Calculated properties

[HSEsol] Zn7Be24GeTe32 (P-43m, No. 215): calculated E_gap with SO coupling = 1.36 eV, ρ = 5.31 g cm⁻³, ΔE vs. competing phases = 45 meV atom⁻¹